DFT results

Crystal	Space group	Method	Volume per atom [A^3/atom]
BaHf2O6Sr	P4/mmm	r2SCAN	14.1